Calculated properties

| crystal | symmetry | functional | electron self-trapping energy [eV] | depth of the self-trapped electron's level [eV] | self-trapping energy of an electron on a metal or metalloid [eV] |
|---|---|---|---|---|---|
| LaTiClF6 | Pnma | r2SCAN | 1.34 | 2.73 | 1.34 |